Computed values

Compound, Symmetry, System, Theory, Remark, Result
Si(110) slab with H atoms on the remaining surface sites, -, "band of the symmetric Ge-H stretch of GeH3 bonded to Si (mixed with the symmetric Ge-H stretch of GeH3 bonded to Ge; one mode per cell) at the reacting site after the step Ge2H6(g) → GeH3* + GeH3* (at two bonded surface atoms (bare Si and bare Ge)), simulation cell of 1.3 nm²", rev-vdW-DF2, not checked against measurements; the product may have lower forms, IR band intensity per simulation cell (electric field along the surface normal) 2.8 km/mol
polar orthorhombic Hf0.5Zr0.5O2 (space group Pca2₁), -, "(011)-oriented film at -3% epitaxial strain, biaxial, one Hf16Zr16O64 special quasirandom structure, uniform switching through the Pbcm phase, oxygen ions passing through the cation planes", HSE06 on r2SCAN+rVV10 geometries, not checked against measurements, ferroelectric switching barrier 154.9 meV per formula unit
fully OH-covered Si-face 4H-SiC(0001) surface (one OH on each surface Si), -, "those unreacted O-H bonds that were held in place (1 per cell) around the step O-H* + HfCl4 → O-HfCl3* + HCl, simulation cell of 1.0 nm²", finite-field PBEsol, not checked against measurements; an idealized termination; the product may have lower forms; each bond is taken as a local mode, "ΣI_IR of their stretches (after the step, E ∥ surface normal) 4 km/mol"
pristine Rh(111), -, "C atom (in C2H6Al; bonded to 3 H and Al) of the adsorbed product of the step AlMe3 → AlMe2* + Me*, at a coverage of 1.01/nm²", r2SCAN ΔSCF on r2SCAN+rVV10 geometries, not checked against measurements; the product may have lower forms, "C 1s CLS (reference: C bonded to 3 H and Al in TMAl gas, WF of the adsorbate-free surface added) -0.88 eV; initial-state part of the C 1s shift (relative to C bonded to 3 H and Al in gaseous AlMe3, after adding the adsorbate-free surface's work function) 1.02 eV; final-state (screening) part of the C 1s shift (relative to C bonded to 3 H and Al in gaseous AlMe3, after adding the adsorbate-free surface's work function) -1.90 eV"
"Mg-doped Si3Ge (P-4m2, 6.25% of Ge sites substituted, 7.5×10²⁰ cm⁻³)", -, "neutral dopants arranged periodically in an ordered alloy, fixed undoped r2SCAN cell, without spin-orbit interaction", DFT-r2SCAN, not checked against measurements; its carriers are neither clearly free nor bound, Γ→Z conduction valley energy at fraction 0.33 relative to the conduction band edge (undoped host) 0.189 eV; change on doping of the conduction-band valley energy at 0.33 from Γ to Z relative to EC -0.040 eV
reaction Ru(dmpd)2* + O* → Ru(dmpd)* + CH3C(CH2)CHC(CH2)(CH3)O* on Ru(10-15) precovered with 5.9 O per nm², -, "1.69 nm² cell, dmpd: 2,4-dimethylpentadienyl", rev-vdW-DF2, "this method missed its lab check on clean surfaces' barriers; the layer rearranges into a higher form than its reference, and a lower one may exist; the search may have missed a lower arrangement of the layer; DFT didn't follow the whole path", transition-state energy relative to the separately adsorbed reactants 1.51 eV
hydroxylated m-ZrO2(-111) at a bridging OH coverage of 4.5 nm⁻², -, "Si atom (bonded to 4 Cl, and to 2 O of the surface) of intact adsorbed SiCl4, at a coverage of 0.75/nm²", PBEsol ΔSCF on r2SCAN+rVV10 geometries, "not checked against measurements; partly dissociated, with a bond stretched by over 18%; a bond of the surface opens", EB(Si 2p3/2) − EB(Si 2p3/2 of Si bonded to 4 Cl in gas-phase SiCl4) -2.45 eV
"Ti(CH3)Cl3* splitting into TiCl3* and CH3* on the (111) facet of C54-TiSi2, Si-terminated, with 8.8 Si per nm² preadsorbed", -, A = 1.36 nm², harmonic transition-state theory on optB88-vdW//rev-vdW-DF2, "the same calculation in rev-vdW-DF2 missed its lab check on clean surfaces' barriers; may be too fast, as any rise to the separated fragments isn't counted", log10 k_fwd (s⁻¹) at 200 °C 9.0; log10 k_fwd (s⁻¹) at 300 °C 9.5; log10 k_fwd (s⁻¹) at 400 °C 9.9; log10 of the reactive uptake coefficient per gas-surface collision at T = 300 °C -2.2
otherwise clean InN(11-20), -, "reaction NH2* → NH* + H* (decomposition of an adsorbed fragment; the group's H moves to a surface N atom that is three or more bonds from its site, and its N atom bonds to a surface In atom that is two bonds from its site) at two bonded surface atoms (In-NH2 and N-H), 1.40 nm² cell", rev-vdW-DF2//r2SCAN+rVV10, r2SCAN+rVV10 missed its lab check on barriers, Ea 0.96 eV; barrier for the reverse reaction 0.23 eV
bare Ni(111), -, "reaction CoCp(CO)2 → Co(C5H5)(CO)* + CO* (dissociative adsorption), 0.83 nm² cell", rev-vdW-DF2//r2SCAN+rVV10, not checked against measurements, "adsorption energy before reaction (negative if bound) -2.40 eV; product energy referenced to the separated reactants -2.95 eV; reaction energy relative to the separated reactants, product at the best site found -3.08 eV"
ferroelectric orthorhombic HfO2, -, "(Si(Hf)–C(O)) defect complex, charge +2, at a 4-fold site of O, C1 symmetry, local vibrational mode: the 2nd highest of 3", DFT-r2SCAN, "its lab check passed, but had no case like this; the structure may be metastable in r2SCAN", "ν_harm 904 cm⁻¹; harmonic mode frequency ω (96-site supercell, Brillouin zone sampled at one point) 906 cm⁻¹; harmonic frequency with ¹³C substituted for ¹²C at the defect C atom 900 cm⁻¹; harmonic wavenumber for ²⁸Si → ³⁰Si isotopic substitution at the Si atom of the defect 894 cm⁻¹; harmonic vibrational frequency with ¹⁸O substituted for ¹⁶O at an O site 1.64 Å from the defect Si atom 886 cm⁻¹"
IrCl(CO)3* → Ir(CO)3* + Cl* on Ir(111) precovered with 5.8 CH3/nm², -, A = 1.03 nm², harmonic transition-state theory on RPBE//rev-vdW-DF2, "an adsorbed state may be short-lived; no saddle, as the path falls straight to the products; may be too fast, as any rise to the separated fragments isn't counted; the reactant is unbound in this method, so this means little", log10 k_fwd (s⁻¹) at 200 °C 11.1; log10 k_fwd (s⁻¹) at 300 °C 11.4; log10 k_fwd (s⁻¹) at 400 °C 11.6
amorphous In-Zn mixed oxide with a molar In-to-Zn ratio of 1:2, -, "Zn atom (with a share of the trapped electrons; neighbours O at 1.94, 1.98 and 2.02 Å; nearest metal Zn at 2.42 Å; 2.9 Å from the defect) at an O vacancy holding one H (charge -1; as H on metal; the missing O was bonded to 3 In and 2 Zn; nearest metals In at 1.8 Å, Zn at 2.1 Å, In at 2.3 Å, In at 2.8 Å and Zn at 2.9 Å)", DFT-r2SCAN, "such values missed their lab check; a learned potential made the glass; it may ionize in a larger cell; metals trap two of the electrons, and in HSE06 such forms are almost never as stable as charge +1", ⁶⁷Zn quadrupolar coupling constant C_Q 10.8 MHz; η (EFG) 0.50
pristine Mo(110), -, "surface Mo atom (bonded to 10 Mo, and to Si of the adsorbate; level with the adsorbate-free surface's top heavy atom; one of 2 alike) beside reacted SiH3 (split into SiH (on Mo) and 2 × H (on Mo)), at a coverage of 0.89/nm²", r2SCAN ΔSCF on r2SCAN+rVV10 geometries, "its lab check passed, but had no case like this; other products may be lower", Mo 3d5/2 core-level binding energy relative to EF (calibrated against one experimental peak) 227.61 eV; Mo 3d5/2 chemical shift referenced to the substrate's own Mo 3d5/2 line -0.28 eV; ΔBE_initial(Mo 3d5/2) vs. substrate peak -0.25 eV; final-state (screening) contribution to the Mo 3d5/2 binding energy shift from the substrate line -0.03 eV
"β-Si3N4(0001) with 6.0 NH2 and 6.0 NH per nm², after 4.0 exchanges per nm² of NH2 for F", -, "one impact of a neutral 50 eV Ar atom, incident along the normal, aimed at a point 0.1 Å from the highest Si atom, on a line that passes 0.54 Å from H 0.8 Å above the top and 0.95 Å from N at the top, slab at 0 K, at the moment of the greatest force on the projectile", PBEsol on r2SCAN geometries, "not checked against measurements; one trajectory, not a mean", potential energy relative to the slab at rest and the projectile at infinity 21.54 eV
N_2O≡Si dangling bond near the Si(001)/Si2N2O interface, -, "3.4 Å into the amorphous Si2N2O from interface 2, total charge 0, reaction: Si• + HF → Si-F + H", r2SCAN+rVV10, "one path at one site in one model; the released atom ends up bonded, not free; an end point may not be fully relaxed; the reactants have a lower arrangement; not checked against measurements", "initial-state energy on the reaction path, measured from the bare neutral dangling bond and isolated HF -0.05 eV"
a 4-layer stack of H-MoTe2 in AbA CaC AbA BaB stacking, -, "sites lettered from the bottom, anions in capitals", rev-vdW-DF2, not checked against measurements; sensitive to the choice of valence shells, interlayer E_bind (per interface) 23.20 meV Å⁻²
α-cristobalite SiO2(101) with 4.9 single silanols per nm², -, "reaction Ge-O-H* + ZnEt2 → Ge-O-ZnEt* + C2H6 (next cycle's ligand exchange; following O-H* + GeCl4 → O-GeCl3* + HCl and then O-GeCl3* + H2O → O-GeCl2(OH)* + HCl and then O-GeCl2(OH)* + H2O → O-GeCl(OH)2* + HCl and then O-GeCl(OH)2* + H2O → O-Ge(OH)3* + HCl; the grafted Ge is bonded to one O of the surface), 1.63 nm² cell", r2SCAN+rVV10, other bonds change too, "ΔE_ZPE of reaction, separated products minus separated reactants 0.02 eV"
wurtzite AlN, -, "(C(N)–C(N)) defect complex, charge -1, spin 1/2, about Cs symmetry, nucleus: Al with 3 N at 1.90 to 1.91 Å and 1 C at 1.96 Å, 4.71 Å from the atom with the most spin", r2SCAN on HSE06 geometries, "the sign means little, as η is near 1", ²⁷Al quadrupolar coupling constant 1.33 MHz
Ga_Si near the Si3N4/GaN polar-face interfaces, -, "1.7 Å into amorphous Si3N4 from interface 1 (Ga face, (0001), of GaN), site bonded to 4 N", TASK, one site in one model; one charge is only metastable; the glass itself may hold the carrier; involves a charge at which the stack's own anions bond to each other; the same calculation in HSE06 missed its lab check, "trap energy ET − EV for the +1/0 transition, with respect to the GaN valence band -0.58 eV"
AlTi, P4/mmm, "CuAu-type (L1₀), [110] tension under uniaxial stress", DFT-r2SCAN, past the first instability in r2SCAN, length of the most stretched Ti–Ti bond at 16.2% tensile strain 3.268 Å; length of the most stretched Ti–Ti bond at 17.5% tensile strain 3.303 Å
ordered Hf0.5Zr0.5O2, Pc, "(V(O)–Si(Hf)) defect complex, polar orthorhombic phase, Hf and Zr in alternate (001) planes, charge -1, spin 1/2, on the O site with 2 Hf and 1 Zr at a mean 2.11 Å, about C1 symmetry, nucleus: O with 2 Zr at 2.07 to 2.12 Å and 1 Hf at 2.13 Å, 2.77 Å from the atom with the most spin", DFT-HSE06, -, smallest-magnitude principal value of the ¹⁷O hyperfine tensor -24.2 MHz; ¹⁷O A-tensor eigenvalue of intermediate magnitude -24.4 MHz; oxygen-17 hyperfine interaction tensor eigenvalue farthest from zero -33.1 MHz; core-polarization contribution to the ¹⁷O isotropic hyperfine coupling constant 1.86 MHz
initially bare amorphous-phase Al2O3 with 5.4 × 10¹⁴ S atoms/cm² incorporated in place of O, -, cell area 1.11 nm², r2SCAN+rVV10, "a rebuilt layer, which a real surface needn't reach; from a provisional projection; one patch of a glass that a learned potential made", "⟨ICOHP⟩ of intact Al–O back bonds, before modification, surface Al sites taking up 1 added S -5.77 eV; mean ICOHP of remaining aluminum–oxygen back bonds after the modification at surface Al attached to 1 added S -5.39 eV"
gaseous HfCl(NH2)3, -, name: triamidochlorohafnium, binary-encounter-Bethe (BEB) theory on G0W0 levels//ωB97X-D3(BJ), not checked against measurements, total ionization cross section at an incident electron energy of 70 eV 16.9 Å²; total ionization cross section at an incident electron energy of 100 eV 16.3 Å²; total ionization cross section at an incident electron energy of 200 eV 12.9 Å²; total ionization cross section at an incident electron energy of 500 eV 7.56 Å²; total ionization cross section at an incident electron energy of 1000 eV 4.58 Å²
the gas-phase dissociation Cr(CO)4(PH3)⁻ → Cr(CO)4⁻ + PH3, -, -, ωB97M-V//ωB97X-D3(BJ), not checked against measurements, dissociation energy at 0 K 1.25 eV
amorphous Ga-Zn mixed oxide with a molar Ga-to-Zn ratio of 1:2, -, "Zn atom (bonded to 4 O; to 5 O without the defect; 2.71 Å from the defect) at interstitial H (charge +1; as a hydroxyl; nearest metals Ga at 2.3 Å, Zn at 2.4 Å, Ga at 2.4 Å, Ga at 2.6 Å and Zn at 2.7 Å)", LAK on r2SCAN geometries, such values missed their lab check; a learned potential made the glass, ⁶⁷Zn quadrupolar coupling constant C_Q 18.7 MHz
β-Ga2O3, C2/m, "C on O's site next to C on O's site, charge +1, at a 3-fold site of O, Ci symmetry", PBEsol at r2SCAN's lattice, -, C–C bond length at the defect 1.310 Å
transition state of the gas-phase reaction RuCp2 + Si(NH2)(OSiH3)3 → Ru(NH2)Cp + Si(OSiH3)3(cyclo[CHCHCHCHCH]), -, "singlet path, step 1 of 2; second reactant: a molecular model of an amino group on oxide; surface modeled: silicon oxynitride", ωB97X-D3(BJ), "another of the model's groups binds in the highest saddle, which may lie too low", distance between the Si and C atoms that become bonded in the reaction 2.19 Å; Mayer bond order of the Si–C bond formed in the reaction 0.54
the aqueous cleavage of the Si-N bond of Si(OSi(OH)3)(OH)2-NHSiH3 (a cluster model of nitride with silica on it) by HO2⁻ (keeping its O-O bond), -, "3 further explicit waters, etchant at 1 mol/L, an alternative to the lowest path found, associative path", LC-ωPBE-D3(BJ)/SMD//B3LYP-D4, this method missed its lab check; ωB97M-V's Si-N barriers are far below those from measured etch rates, "effective activation Gibbs energy at 25 °C (maximum rise above the lowest preceding minimum, reactants included) 49.4 kJ/mol"
amorphous In-Ga-Zn oxide (In:Ga:Zn = 4:1:1), -, "O atom (of a hydroxyl; neighbours In at 2.16 Å (which has 6 O), In at 2.23 Å (5 O), In at 2.51 Å (6 O); H at 0.988 Å; 0.99 Å from the defect) at interstitial H (charge +1; as a hydroxyl; nearest metals Ga at 2.6 Å, In at 2.6 Å, In at 2.8 Å, In at 3.0 Å and In at 3.3 Å)", LAK ΔSCF on r2SCAN geometries, "a learned potential made the glass; the structure isn't a minimum in HSE06; includes a lasting rearrangement of the glass; without the cell's charged background, about 0.2 eV higher per unit of positive charge", "EB(O 1s) − ⟨EB(O 1s, defect-free film)⟩ 1.47 eV"
oxidative addition reaction MoI4 + H2 → MoH2I4 in the gas phase, -, -, r2SCAN-D4//ωB97X-D3(BJ), the same calculation in ωB97M-V missed its lab check on transition metals' reaction enthalpies, H(products) − H(reactants) at 298 K 100.5 kJ/mol
gaseous AlH3(OMe2), -, name: (dimethyl ether)trihydridoaluminium, binary-encounter-Bethe (BEB) theory on G0W0 levels//ωB97X-D3(BJ), not checked against measurements, ionization rate constant Kiz for Maxwellian electrons at Te = 2 eV 3.3e-16 m³/s; ionization rate constant Kiz for Maxwellian electrons at Te = 3 eV 2.7e-15 m³/s; ionization rate constant Kiz for Maxwellian electrons at Te = 5 eV 1.7e-14 m³/s; ionization rate constant Kiz for Maxwellian electrons at Te = 10 eV 8.7e-14 m³/s